DFT results

formula & space group & system & functional & remark & result \\
\hline
one Ca adatom on free-standing monolayer 1H-MoS$_{2}$ with a 21.8° pentagon-heptagon tilt boundary containing Mo-Mo bonds & - & - & HSE06+rVV10 on r²SCAN+rVV10 geometries & the same calculation in r2SCAN+rVV10 missed its lab check & binding strength at the deepest site, measured from the isolated atom (positive if bound) 5.00 eV; relative energy of the deepest site (zero: adatom on pristine sheet) -3.46 eV \\
single S atom on free-standing 1L h-BN with a four-atom vacancy of one B plus its three first neighbours & - & - & HSE06-D3(BJ) on r²SCAN+rVV10 geometries & barely checked against measurements & energy released on binding the free atom at its most stable site 5.61 eV; change in adsorption energy from the pristine sheet to the deepest site, negative if more strongly bound -4.83 eV \\
one Se atom on freestanding graphene bearing a divacancy whose 4 pore-rim carbon atoms have been exchanged for O & - & - & r²SCAN+rVV10 & barely checked against measurements & energy released on binding the free atom at its most stable site 1.32 eV \\
one bismuth atom on free-standing monolayer 1H-MoTe$_{2}$ with oxygen in place of one tellurium of the upper face & - & - & r²SCAN+rVV10 & this method missed its lab check & binding strength at the deepest site, measured from the isolated atom (positive if bound) 0.59 eV; E$_{TS}$ − E$_{free}$ atom for penetration through the sheet 2.64 eV; E$_{f}$ at the lowest-energy site (μ_Bi = bulk Bi) 1.96 eV; transition-state energy of through-layer migration, bulk bismuth as reference 5.18 eV; relative energy of the deepest site (zero: adatom on pristine sheet) -0.21 eV; energy relative to an adatom on the pristine sheet at the transition state for passing through 3.01 eV \\
CuAl$_{2}$ & I4/mcm, #140 & Ti_Al + N_i defect complex, θ phase structure, 96-site supercell, 1.92 Å apart, sharing 1 host neighbour, N beside 3 Al & PBEsol on rescaled r²SCAN geometries & not checked against measurements; may not be converged with the k-mesh & E$_{bind}$ (> 0 attractive, < 0 repulsive) 0.099 eV \\
Cu & Fm-3m & Mo-Ti pair (Mo on Cu's site and Ti on Cu's site), 108-site supercell, 4.41 Å apart, on lattice sites 4.37 Å apart, sharing 2 host neighbours & RPBE on rescaled r²SCAN geometries & the same calculation in r2SCAN missed its lab check on indium's pairs in Cu and Ag; the interaction reaches far, so further shells and periodic images may matter & E$_{bind}$ (> 0 attractive, < 0 repulsive) 0.183 eV \\
individual Cs atom on a free-standing 1H-MoSe$_{2}$ membrane with a hole of one Mo atom and the six Se atoms bonded to it & - & - & HSE06+rVV10 on r²SCAN+rVV10 geometries & the same calculation in r2SCAN+rVV10 missed its lab check; the empty opening is metastable & binding strength at the deepest site, measured from the isolated atom (positive if bound) 3.55 eV; E$_{TS}$ − E$_{free}$ atom for penetration through the sheet -2.49 eV; relative energy of the deepest site (zero: adatom on pristine sheet) -1.74 eV; energy relative to an adatom on the pristine sheet at the transition state for passing through -0.67 eV \\
one zinc atom on free-standing monolayer 1H-MoSe$_{2}$ with oxygen in place of one selenium of the upper face & - & - & r²SCAN+rVV10 & this method missed its lab check & binding strength at the deepest site, measured from the isolated atom (positive if bound) 0.47 eV; E$_{TS}$ − E$_{free}$ atom for penetration through the sheet 3.05 eV; E$_{f}$ at the lowest-energy site (μ_Zn = bulk Zn) 1.21 eV; transition-state energy of through-layer migration, bulk zinc as reference 4.73 eV; relative energy of the deepest site (zero: adatom on pristine sheet) -0.27 eV; energy relative to an adatom on the pristine sheet at the transition state for passing through 3.25 eV \\
Mo & Im-3m & H-P pair (interstitial H and P on Mo's site), 108-site supercell, 2.08 Å apart, sharing no host neighbours, H beside 3 Mo & DFT-r2SCAN & not checked against measurements & E$_{bind}$ (> 0 attractive, < 0 repulsive) -0.122 eV \\
lone Pb adatom on a suspended h-BN sheet, one layer thick, with a tetravacancy of one N and its three neighbours, its 6 edge atoms replaced by O & - & - & r²SCAN+rVV10 & this method missed its lab check & binding strength at the deepest site, measured from the isolated atom (positive if bound) 0.58 eV; E$_{TS}$ − E$_{free}$ atom for penetration through the sheet 0.60 eV; E$_{f}$ at the lowest-energy site (μ_Pb = bulk Pb) 2.52 eV; transition-state energy of through-layer migration, bulk lead as reference 3.70 eV; relative energy of the deepest site (zero: adatom on pristine sheet) -0.05 eV; energy relative to an adatom on the pristine sheet at the transition state for passing through 1.13 eV \\
one Cl atom on free-standing monolayer h-BN with a four-atom hole (one B and its three neighbours) & - & - & HSE06-D3(BJ) on r²SCAN+rVV10 geometries & barely checked against measurements & energy released on binding the free atom at its most stable site 2.24 eV; formation energy at the deepest site with ½ Cl$_{2}$ as reference -0.92 eV; change in adsorption energy from the pristine sheet to the deepest site, negative if more strongly bound -1.74 eV \\
Ru & P6$_{3}$/mmc, #194 & F-O complex (off-center substitutional F at the Ru site, interstitial O), 96-site supercell & DFT-r2SCAN & not checked against measurements; may include binding to the vacancy beside F; the interaction reaches far, so further shells and periodic images may matter & binding energy of the lowest-energy configuration found (positive = attractive) 2.151 eV \\
RuAl & Pm-3m & Ti-H pair (Ti on Al's site and interstitial H), CsCl type structure, 108-site supercell & DFT-r2SCAN & not checked against measurements & binding energy of the lowest-energy configuration found (positive = attractive) 0.149 eV \\
NiSi & Pnma & N-O pair (N off-centre on a vacant Ni site and O off-centre on a vacant Ni site), MnP type structure, 96-site supercell, 4.03 Å apart, on lattice sites 2.69 Å apart, sharing no host neighbours, N beside 3 Si and 1 Ni, O beside 3 Si & PBEsol on rescaled r²SCAN geometries & not checked against measurements; may include binding to the vacancies beside the guests; the interaction reaches far, so further shells and periodic images may matter & E$_{bind}$ (> 0 attractive, < 0 repulsive) -0.102 eV \\
Rh & Fm$\bar{3}$m, #225 & Mn_Rh + O_i defect complex, 108-site supercell & PBEsol on rescaled r²SCAN geometries & not checked against measurements & binding energy of the lowest-energy configuration found (positive = attractive) 0.808 eV \\
single Cd atom on S-deficient freestanding monolayer 1T-HfS$_{2}$, with a closest pair of S atoms removed from the top and bottom surfaces & - & - & RPBE on r²SCAN+rVV10 geometries & the same calculation in r2SCAN+rVV10 missed its lab check & binding strength at the deepest site, measured from the isolated atom (positive if bound) 0.38 eV; E$_{TS}$ − E$_{free}$ atom for penetration through the sheet 1.91 eV; relative energy of the deepest site (zero: adatom on pristine sheet) -0.56 eV; energy relative to an adatom on the pristine sheet at the transition state for passing through 1.73 eV \\
Co & Fm$\bar{3}$m, #225 & Mn_Co + O_i defect complex, 108-site supercell, 3.09 Å apart, sharing 3 host neighbours, O beside 6 Co, parallel moments & PBEsol on rescaled r²SCAN geometries & not checked against measurements & E$_{bind}$ (> 0 attractive, < 0 repulsive) -0.018 eV \\
V/1H-WSe$_{2}$ free-standing monolayer with a four-Se vacancy cluster made of two adjacent empty columns (one V atom) & - & - & HSE06+rVV10 on r²SCAN+rVV10 geometries & the same calculation in r2SCAN+rVV10 missed its lab check & binding strength at the deepest site, measured from the isolated atom (positive if bound) 3.89 eV; E$_{TS}$ − E$_{free}$ atom for penetration through the sheet -2.70 eV; relative energy of the deepest site (zero: adatom on pristine sheet) -2.67 eV; energy relative to an adatom on the pristine sheet at the transition state for passing through -1.48 eV \\
isolated Si atom on unsupported monolayer WS$_{2}$ (1H phase) with one upper-surface S vacancy & - & - & rev-vdW-DF2 on r²SCAN+rVV10 geometries & barely checked against measurements & energy released on binding the free atom at its most stable site 3.67 eV; change in adsorption energy from the pristine sheet to the deepest site, negative if more strongly bound -2.31 eV \\
Pt on free-standing pristine 1L 1H-WSe$_{2}$ under +4% biaxial strain (tensile) & - & - & r²SCAN+rVV10 & this method missed its lab check & binding strength at the deepest site, measured from the isolated atom (positive if bound) 3.21 eV; E$_{f}$ at the lowest-energy site (μ_Pt = bulk Pt) 2.90 eV \\
single Cr adatom on suspended single-layer 1H-MoS$_{2}$ containing one S vacancy in its upper face, at 2% biaxial tension & - & - & rev-vdW-DF2 on r²SCAN+rVV10 geometries & the same calculation in r2SCAN+rVV10 missed its lab check & binding strength at the deepest site, measured from the isolated atom (positive if bound) 3.04 eV; relative energy of the deepest site (zero: adatom on pristine sheet) -1.58 eV \\
atomic fluorine (one atom) on free-standing perfect graphene & - & - & rev-vdW-DF2 on r²SCAN+rVV10 geometries & barely checked against measurements & energy released on binding the free atom at its most stable site 1.89 eV; formation energy at the deepest site with ½ F$_{2}$ as reference -0.71 eV \\
V single atom on a free-standing 1H-WS$_{2}$ monolayer with a single O-for-S substitution in the top S layer & - & - & r²SCAN+rVV10 & this method missed its lab check & binding strength at the deepest site, measured from the isolated atom (positive if bound) 2.12 eV; E$_{TS}$ − E$_{free}$ atom for penetration through the sheet 1.35 eV; E$_{f}$ at the lowest-energy site (μ_V = bulk V) 2.79 eV; transition-state energy of through-layer migration, bulk vanadium as reference 6.27 eV; relative energy of the deepest site (zero: adatom on pristine sheet) -0.18 eV; energy relative to an adatom on the pristine sheet at the transition state for passing through 3.30 eV \\
Ir & Fm$\bar{3}$m, #225 & Mn_Ir + N_i defect complex, 108-site supercell & PBEsol on rescaled r²SCAN geometries & not checked against measurements; the functionals find different magnetic states & binding energy of the lowest-energy configuration found (positive = attractive) 0.766 eV \\
single Sc atom on free-standing ML h-BN with an N-rich 5-7 tilt grain boundary (N-N bonds, misorientation 21.8°) & - & - & HSE06+rVV10 on r²SCAN+rVV10 geometries & the same calculation in r2SCAN+rVV10 missed its lab check & binding strength at the deepest site, measured from the isolated atom (positive if bound) 3.13 eV; relative energy of the deepest site (zero: adatom on pristine sheet) -2.84 eV \\
Cr on free-standing pristine 1L 1H-WSe$_{2}$ under +6% biaxial strain (tensile) & - & - & RPBE on r²SCAN+rVV10 geometries & the same calculation in r2SCAN+rVV10 missed its lab check & binding strength at the deepest site, measured from the isolated atom (positive if bound) 1.40 eV \\
Ta adatom on free-standing 1H-phase MoS$_{2}$ monolayer under 2% biaxial tension with a top-face and a bottom-face S vacancy placed as close as possible & - & - & rev-vdW-DF2 on r²SCAN+rVV10 geometries & the same calculation in r2SCAN+rVV10 missed its lab check & binding strength at the deepest site, measured from the isolated atom (positive if bound) 6.83 eV; E$_{TS}$ − E$_{free}$ atom for penetration through the sheet -4.24 eV; relative energy of the deepest site (zero: adatom on pristine sheet) -3.33 eV; energy relative to an adatom on the pristine sheet at the transition state for passing through -0.75 eV \\
Al & Fm-3m & Mo-O pair (Mo on Al's site and interstitial O), 108-site supercell, 3.44 Å apart, sharing 2 host neighbours, O beside 4 Al & PBEsol on rescaled r²SCAN geometries & not checked against measurements; may not be converged with the k-mesh & E$_{bind}$ (> 0 attractive, < 0 repulsive) -0.004 eV \\
one Re atom on free-standing monolayer 1H-MoS2 with two neighbouring empty S columns & - & - & r²SCAN+rVV10 & this method missed its lab check; at its deepest site the atom has taken the place of one Mo, which it pushed off & binding strength at the deepest site, measured from the isolated atom (positive if bound) 5.91 eV; E$_{f}$ at the lowest-energy site (μ_Re = bulk Re) 2.05 eV; relative energy of the deepest site (zero: adatom on pristine sheet) -4.22 eV \\
one Y atom on free-standing monolayer 1H-MoTe2 with one Te vacancy in the upper face & - & - & RPBE on r²SCAN+rVV10 geometries & the same calculation in r2SCAN+rVV10 missed its lab check & binding strength at the deepest site, measured from the isolated atom (positive if bound) 4.86 eV; relative energy of the deepest site (zero: adatom on pristine sheet) -3.54 eV \\
one bismuth atom on free-standing monolayer 1H-MoSe$_{2}$ with oxygen in place of one selenium of the upper face & - & - & r²SCAN+rVV10 & this method missed its lab check & binding strength at the deepest site, measured from the isolated atom (positive if bound) 0.51 eV; E$_{TS}$ − E$_{free}$ atom for penetration through the sheet 4.87 eV; E$_{f}$ at the lowest-energy site (μ_Bi = bulk Bi) 2.04 eV; transition-state energy of through-layer migration, bulk bismuth as reference 7.42 eV; relative energy of the deepest site (zero: adatom on pristine sheet) -0.18 eV; energy relative to an adatom on the pristine sheet at the transition state for passing through 5.20 eV \\
Ga/1H-WSe$_{2}$ free-standing monolayer with a four-Se vacancy cluster made of two adjacent empty columns (one Ga atom) & - & - & HSE06+rVV10 on r²SCAN+rVV10 geometries & the same calculation in r2SCAN+rVV10 missed its lab check & binding strength at the deepest site, measured from the isolated atom (positive if bound) 2.99 eV; E$_{TS}$ − E$_{free}$ atom for penetration through the sheet -2.26 eV; relative energy of the deepest site (zero: adatom on pristine sheet) -2.06 eV; energy relative to an adatom on the pristine sheet at the transition state for passing through -1.33 eV \\